DFT results

Q: What does r²SCAN give for MnO5Tc (space group I-4, No. 82)?
A: The mass density is 4.26 g/cm3, the formation energy ΔEcp relative to the most competing phases is 77 meV/atom and the atomization energy per atom is 5.02 eV atom⁻¹.

Q: What does r2SCAN+U give for Sr2CrGeO6 (space group Fm-3m)?
A: The mass density is 5.91 g/cm3.

Task: estimate the optB86b-vdW result for ordered GeSe0.875S0.125 (space group Cc, No. 9).
Answer: mass density 5.09 g/cm3 and formation energy ΔEcp relative to the most competing phases 29 meV/atom

Q: What does r²SCAN give for HLuO2 (space group Pmn21, No. 31)?
A: The mass density is 7.94 g/cm3, the formation energy ΔEcp relative to the most competing phases is 25 meV/atom and the atomization energy per atom is 5.90 eV atom⁻¹.